Calculated properties

Crystal  Space group  Method  Volume [Å³/atom]
Nb₃B₂  P4/mbm, #127  HSE06  12.5